According to SevenNet-0 (machine-learned potential), tetragonal AuCoMn2 (#123) (remark: not the ground state; doubtful: it relaxed to a cell whose proportions differ from the given one's by over 8%) has a ΔH_f of 0.06 eV atom⁻¹. According to PET-MAD-S 1.6 (machine-learned potential), Ti3MoN2 (Imm2) has a ΔH_f of -1.25 eV atom⁻¹.